Computed values

[HSE06-D3(BJ)//r2SCAN+rVV10] clean AlAs(110), reaction As4(g) → As4* (adsorption of a growth species), 1.36 nm² cell (remark: not checked against measurements): adsorption energy (negative if bound) = -1.29 eV
[BEEF-vdW on rescaled rev-vdW-DF2 geometries] Cl/PtSi(011) (Si-terminated surface), b<a<c axes, Cl at 1.3 atoms per nm², energetically preferred site (remark: the same calculation in rev-vdW-DF2 missed its lab check on pure metals): adsorption energy (Cl taken from gaseous HCl minus ½ H2, negative if exothermic) = -1.51 eV
[r2SCAN+rVV10 on rescaled rev-vdW-DF2 geometries] C adsorbed on Ti(0001), 1.9 C/nm², most stable site (remark: the same calculation in rev-vdW-DF2 missed its lab check on pure metals; magnetic, but relaxed without spin): adsorption energy (C taken from gaseous CH4 minus 2 H2, negative if exothermic) = 0.33 eV
[RPBE on rescaled rev-vdW-DF2 geometries] atomic O on the Ni-terminated δ-Ni2Si(100) surface, b<a<c axes, O at 1.9 atoms per nm², energetically preferred site (remark: the same calculation in rev-vdW-DF2 missed its lab check on pure metals; the clean slab may be magnetic): adsorption energy (O taken from gaseous H2O minus H2, negative if exothermic) = -0.03 eV
[HSE06-D3(BJ) on r2SCAN+rVV10 geometries] H₂/porous graphene (one molecule, free-standing sheet, fused two-ring C10 unit removed, 8 rim atoms with one H each) (remark: r2SCAN+rVV10 missed its lab check on the few such cases measured): adsorption energy (in its physisorption well, negative if bound) = -0.073 eV
[r2SCAN+rVV10 on rescaled rev-vdW-DF2 geometries] atomic P on the Mo/Si-terminated tetragonal MoSi2(110) surface, 1.9 P/nm², most stable site (remark: the same calculation in rev-vdW-DF2 missed its lab check on pure metals): adsorption energy (P taken from gaseous PH3 minus 3/2 H2, negative if exothermic) = -1.71 eV
[r2SCAN+rVV10] isolated H₂S molecule on an unsupported h-BN monolayer containing a 13-atom pore (three rings around one B) with one H on each of the 9 rim atoms (remark: r2SCAN+rVV10 missed its lab check on the few such cases measured): adsorption energy (in its physisorption well, negative if bound) = -0.320 eV
[r2SCAN+rVV10] clean InN(10-10) surface, reaction GaH(g) → GaH* (adsorption of a growth species), 1.61 nm² simulation cell (remark: not checked against measurements): adsorption energy (negative if bound) = -3.05 eV
[BEEF-vdW on rescaled rev-vdW-DF2 geometries] atomic O on the Si-terminated C49-TiSi2(021) surface, axes a < c < b, 1.2 O atoms/nm², most stable site (remark: the same calculation in rev-vdW-DF2 missed its lab check on pure metals; the real surface would probably be partly covered by its own adatoms): adsorption energy (O taken from gaseous H2O minus H2, negative if exothermic) = -1.20 eV
[BEEF-vdW on rescaled rev-vdW-DF2 geometries] atomic F on the Ru/Si-terminated CsCl-type RuSi(110) surface, 1.4 F/nm², most stable site (remark: the same calculation in rev-vdW-DF2 missed its lab check on pure metals): adsorption energy (F taken from gaseous HF minus ½ H2, negative if exothermic) = -0.89 eV
[HSE06-D3(BJ) on r2SCAN+rVV10 geometries] one N₂ molecule on free-standing monolayer 1H-MoS₂ with two S vacancies on opposite faces, placed as close as they can be (remark: r2SCAN+rVV10 missed its lab check on the few such cases measured; the molecule can also react with the sheet): adsorption energy (in its physisorption well, negative if bound) = -0.202 eV
[BEEF-vdW on rescaled rev-vdW-DF2 geometries] atomic Cl on the Si-terminated Mo3Si(110) surface, 1.5 Cl atoms/nm², most stable site (remark: the same calculation in rev-vdW-DF2 missed its lab check on pure metals): adsorption energy (Cl taken from gaseous HCl minus ½ H2, negative if exothermic) = -0.90 eV